Simulation summary

1. AsBGaSb in P3m1, #156: r2SCAN+D4 formation enthalpy 0.16 eV per atom
2. CoGe3Y2 in Cm, #8: r2SCAN+rVV10 theoretical electronic band gap 0.00 eV
3. As4NiZr2 in P-4m2, #115: HSE06 lowest zone-center optical phonon frequency (negative if imaginary) 94.58 cm^-1
4. Mo4NbTa in P-3m1, #164: HISS (remark: without LO-TO splitting) highest phonon wavenumber at q = 0 (without LO–TO splitting) 277 cm^-1